Computed values

## BaPt₂In₅ (space group Immm)
DFT-r2SCAN results
D_calc: 9.34 g/cm3
ΔE vs. competing phases: -8 meV per atom
atomization energy per atom: 3.85 eV atom⁻¹
DOS(E_F): 0.27 per eV per atom

## Ru7B3 (space group P63mc)
DFT-r2SCAN results
D_calc: 10.84 g/cm3
ΔE vs. competing phases: 72 meV per atom
atomization energy per atom: 6.41 eV atom⁻¹
DOS(E_F): 0.81 per eV per atom
experiment: density 10.789 g/cm³ (X-ray)

## Ga₄Se₃S (space group P6₃mc)
r2SCAN+D4 results
D_calc: 4.76 g/cm3
ΔE vs. competing phases: 8 meV per atom

## RbZnSn₃ (space group Cmcm)
r2SCAN+rVV10 results
D_calc: 5.89 g/cm3
ΔE vs. competing phases: 33 meV per atom
atomization energy per atom: 2.72 eV atom⁻¹
DOS(E_F): 0.26 per eV per atom

## FeIr₄ (space group I4/m)
DFT-r2SCAN results
D_calc: 19.76 g/cm3
ΔE vs. competing phases: 19 meV per atom
atomization energy per atom: 6.71 eV atom⁻¹
DOS(E_F): 0.74 per eV per atom

## YUB₈ (space group Cmmm)
DFT-r2SCAN results
D_calc: 6.78 g/cm3
ΔE vs. competing phases: 11 meV per atom
atomization energy per atom: 6.51 eV atom⁻¹
DOS(E_F): 0.19 per eV per atom

## FeSbSe (space group P21/c)
r2SCAN+rVV10 results
D_calc: 7.98 g/cm3
ΔE vs. competing phases: 90 meV per atom
atomization energy per atom: 3.63 eV atom⁻¹
experiment: density 7.65 g/cm³ (arsenopyrite type, 298 K, X-ray density)

## La₃GaTe₂ (space group C2/m)
DFT-HSE06 results
D_calc: 6.17 g/cm3
ΔE vs. competing phases: 29 meV per atom

## ZnAlPSe (space group Pmn21)
r2SCAN+rVV10 results
D_calc: 3.94 g/cm3
ΔE vs. competing phases: 5 meV per atom
atomization energy per atom: 3.69 eV atom⁻¹

## BaCu2O2 (space group I41/amd)
r2SCAN+rVV10 results
D_calc: 6.08 g/cm3
ΔE vs. competing phases: 7 meV per atom
atomization energy per atom: 4.76 eV atom⁻¹

## Mg2SnSiAs4 (space group I-4)
DFT-r2SCAN results
D_calc: 4.04 g/cm3
ΔE vs. competing phases: 3 meV per atom
atomization energy per atom: 3.26 eV atom⁻¹

## AuSb (space group P6₃/mmc)
DFT-r2SCAN results
D_calc: 11.16 g/cm3
ΔE vs. competing phases: 60 meV per atom
atomization energy per atom: 2.97 eV atom⁻¹
DOS(E_F): 0.42 per eV per atom

## Sc₃MgN (space group Pm3̄m)
DFT-r2SCAN results
D_calc: 3.13 g/cm3
ΔE vs. competing phases: -4 meV per atom
atomization energy per atom: 4.61 eV atom⁻¹
DOS(E_F): 0.77 per eV per atom

## Cu₂ZnSiTe₃S (space group Cm)
DFT-r2SCAN results
D_calc: 5.46 g/cm3
ΔE vs. competing phases: 48 meV per atom
atomization energy per atom: 3.27 eV atom⁻¹

## TiMnSn₄ (space group P6₂22)
DFT-r2SCAN results
D_calc: 7.33 g/cm3
ΔE vs. competing phases: 36 meV per atom
atomization energy per atom: 3.60 eV atom⁻¹
DOS(E_F): 0.43 per eV per atom

## Ti₂VGe₂ (space group P4/mbm)
DFT-r2SCAN results
D_calc: 6.29 g/cm3
ΔE vs. competing phases: 71 meV per atom
atomization energy per atom: 4.97 eV atom⁻¹
DOS(E_F): 0.51 per eV per atom